Calculated properties

Compound; Symmetry; Functional; Bulk modulus K [GPa]
CoCuInSb; No. 31; SevenNet-l3i5 (machine-learned potential); 96